DFT results

| formula | symmetry | functional | result |
|---|---|---|---|
| BGaPt3 | P21/m, no. 11 | r2SCAN meta-GGA | B 2p electron count per atom (filled states) 2.4; B 2p-band center vs. E_F (occupied states) -5.61 eV |
| CoPd | Cmmm, no. 65 | r2SCAN meta-GGA | Co 3d electron count per atom (filled states) 7.6; Co 3d-band center vs. E_F (occupied states) -2.80 eV; Pd 4d electron count per atom (filled states) 9.3; Pd 4d-band center vs. E_F (occupied states) -3.39 eV |
| CaNi4Sb12 | Im-3, no. 204 | r2SCAN meta-GGA | Ni 3d electron count per atom (filled states) 8.9; Ni 3d-band center vs. E_F (occupied states) -2.51 eV; Sb 5s electron count per atom (filled states) 1.8; Sb 5s-band center vs. E_F (occupied states) -9.59 eV; Sb 5p electron count per atom (filled states) 3.3; Sb 5p-band center vs. E_F (occupied states) -3.56 eV |
| AlY2 | I4/mmm, no. 139 | r2SCAN meta-GGA | Y 4d electron count per atom (filled states) 2.1; Y 4d-band center vs. E_F (occupied states) -1.24 eV; Al 3p electron count per atom (filled states) 2.3; Al 3p-band center vs. E_F (occupied states) -1.87 eV |
| Hf2Pt9Zr | P4/mmm, no. 123 | r2SCAN meta-GGA | Hf 5d electron count per atom (filled states) 2.9; Hf 5d-band center vs. E_F (occupied states) -4.78 eV; Zr 4d electron count per atom (filled states) 2.9; Zr 4d-band center vs. E_F (occupied states) -4.65 eV; Pt 5d electron count per atom (filled states) 8.9; Pt 5d-band center vs. E_F (occupied states) -4.48 eV |
| Bi2NbTi5 | I4/mmm, no. 139 | r2SCAN meta-GGA | Ti 3d electron count per atom (filled states) 2.9; Ti 3d-band center vs. E_F (occupied states) -1.28 eV; Nb 4d electron count per atom (filled states) 4.5; Nb 4d-band center vs. E_F (occupied states) -1.46 eV; Bi 6s electron count per atom (filled states) 1.6; Bi 6s-band center vs. E_F (occupied states) -11.92 eV |
| AuGaNbTi | Pmmm, no. 47 | r2SCAN meta-GGA | Ti 3d electron count per atom (filled states) 2.8; Ti 3d-band center vs. E_F (occupied states) -1.72 eV; Nb 4d electron count per atom (filled states) 4.5; Nb 4d-band center vs. E_F (occupied states) -1.95 eV; Au 5d electron count per atom (filled states) 9.5; Au 5d-band center vs. E_F (occupied states) -5.45 eV |
| S3Te4Y8Zn | R-3m, no. 166 | r²SCAN+rVV10 | Y 4d electron count per atom (filled states) 2.2; Y 4d-band center vs. E_F (occupied states) -3.01 eV; Zn 3d electron count per atom (filled states) 9.9; Zn 3d-band center vs. E_F (occupied states) -7.16 eV; Te 5s electron count per atom (filled states) 1.6; Te 5s-band center vs. E_F (occupied states) -12.47 eV |
| AuCRuSc2 | P4/mmm, no. 123 | r2SCAN meta-GGA | C 2p electron count per atom (filled states) 3.4; C 2p-band center vs. E_F (occupied states) -3.80 eV |
| BaPb2Sn3Se6 | C2/m | r²SCAN+rVV10 | Ba 5p electron count per atom (filled states) 6.0; barycentre of the filled part of the Ba 5p band referenced to the valence band edge E_v -13.14 eV; Pb 6s electron count per atom (filled states) 1.9; barycentre of the filled part of the Pb 6s band referenced to the valence band edge E_v -7.75 eV; Pb 6p electron count per atom (filled states) 1.7; Sn 5s electron count per atom (filled states) 1.9 |
| Ba2CaIn3Pt4 | P-4m2, no. 115 | r2SCAN meta-GGA | Ba 5p electron count per atom (filled states) 6.0; Ba 5p-band center vs. E_F (occupied states) -13.77 eV; Pt 5d electron count per atom (filled states) 9.3; Pt 5d-band center vs. E_F (occupied states) -2.94 eV; In 5s electron count per atom (filled states) 1.4; In 5s-band center vs. E_F (occupied states) -5.72 eV |
| AsCsHgO4 | P-1, no. 2 | r2SCAN meta-GGA | Cs 5p electron count per atom (filled states) 6.0; barycentre of the filled part of the Cs 5p band referenced to the valence band edge E_v -6.54 eV; Hg 5d electron count per atom (filled states) 9.8; barycentre of the filled part of the Hg 5d band referenced to the valence band edge E_v -5.09 eV; As 4s electron count per atom (filled states) 0.5; barycentre of the filled part of the As 4s band referenced to the valence band edge E_v -8.20 eV |
| Pd2SrZn3 | P6/mmm, no. 191 | r2SCAN meta-GGA | Pd 4d electron count per atom (filled states) 9.6; Pd 4d-band center vs. E_F (occupied states) -3.21 eV; Zn 3d electron count per atom (filled states) 10; Zn 3d-band center vs. E_F (occupied states) -7.54 eV |
| BiIrTi | F-43m, no. 216 | r2SCAN meta-GGA | Ti 3d electron count per atom (filled states) 2.8; barycentre of the filled part of the Ti 3d band referenced to the valence band edge E_v -1.69 eV; Ir 5d electron count per atom (filled states) 8.2; barycentre of the filled part of the Ir 5d band referenced to the valence band edge E_v -2.86 eV; Bi 6s electron count per atom (filled states) 1.7; barycentre of the filled part of the Bi 6s band referenced to the valence band edge E_v -11.67 eV |
| Ge3Pd4Sr2Y | P-4m2, no. 115 | r2SCAN meta-GGA | Y 4d electron count per atom (filled states) 2.1; Y 4d-band center vs. E_F (occupied states) -2.46 eV; Pd 4d electron count per atom (filled states) 9.3; Pd 4d-band center vs. E_F (occupied states) -3.45 eV; Ge 4s electron count per atom (filled states) 1.5; Ge 4s-band center vs. E_F (occupied states) -8.78 eV |
| Ce3Pt3InSn2 | Amm2 | r2SCAN meta-GGA | Ce 5d electron count per atom (filled states) 2.2; Ce 5d-band center vs. E_F (occupied states) -2.71 eV; Ce 4f electron count per atom (filled states) 1.2; Ce 4f-band center vs. E_F (occupied states) -0.25 eV; Pt 5d electron count per atom (filled states) 8.9; Pt 5d-band center vs. E_F (occupied states) -3.57 eV |
| La5O12Rh2 | C2/m, no. 12 | r2SCAN meta-GGA | O 2p electron count per atom (filled states) 4.8; barycentre of the filled part of the O 2p band referenced to the valence band edge E_v -2.66 eV |
| Ga2LaO6Y | Pmc21, no. 26 | r2SCAN meta-GGA | Ga 4s electron count per atom (filled states) 0.5; barycentre of the filled part of the Ga 4s band referenced to the valence band edge E_v -5.70 eV; Ga 4p electron count per atom (filled states) 0.7; barycentre of the filled part of the Ga 4p band referenced to the valence band edge E_v -3.43 eV; O 2p electron count per atom (filled states) 4.9; barycentre of the filled part of the O 2p band referenced to the valence band edge E_v -1.84 eV |
| Fe2B2O5 | P-1 | r²SCAN+U | Fe 3d electron count per atom (filled states) 6.2; barycentre of the filled part of the Fe 3d band referenced to the valence band edge E_v -3.48 eV; B 2p electron count per atom (filled states) 1.1; barycentre of the filled part of the B 2p band referenced to the valence band edge E_v -6.82 eV; O 2p electron count per atom (filled states) 5.1; barycentre of the filled part of the O 2p band referenced to the valence band edge E_v -5.13 eV |
| MnNiPt6 | P4/mmm, no. 123 | r2SCAN meta-GGA | Mn 3d electron count per atom (filled states) 5.5; Mn 3d-band center vs. E_F (occupied states) -2.89 eV; Ni 3d electron count per atom (filled states) 8.7; Ni 3d-band center vs. E_F (occupied states) -1.99 eV; Pt 5d electron count per atom (filled states) 9.0; Pt 5d-band center vs. E_F (occupied states) -3.55 eV |
| NTa8 | P42/mnm, no. 136 | r2SCAN meta-GGA | Ta 5d electron count per atom (filled states) 3.9; Ta 5d-band center vs. E_F (occupied states) -1.88 eV; N 2p electron count per atom (filled states) 4.1; N 2p-band center vs. E_F (occupied states) -6.14 eV |
| F6Hg2K | C2/m, no. 12 | r²SCAN+rVV10 | K 3p electron count per atom (filled states) 6.0; K 3p-band center vs. E_F (occupied states) -10.39 eV; Hg 5d electron count per atom (filled states) 9.7; Hg 5d-band center vs. E_F (occupied states) -5.12 eV; F 2p electron count per atom (filled states) 5.7; F 2p-band center vs. E_F (occupied states) -2.87 eV |
| LuS2Tl | P63/mmc, no. 194 | r²SCAN+rVV10 | S 3p electron count per atom (filled states) 4.7; barycentre of the filled part of the S 3p band referenced to the valence band edge E_v -2.73 eV |
| Ag2AuF3 | C2/m, no. 12 | r2SCAN meta-GGA | Ag 4d electron count per atom (filled states) 9.7; Ag 4d-band center vs. E_F (occupied states) -2.34 eV; Au 5d electron count per atom (filled states) 9.7; Au 5d-band center vs. E_F (occupied states) -2.68 eV; F 2p electron count per atom (filled states) 5.7; F 2p-band center vs. E_F (occupied states) -3.84 eV |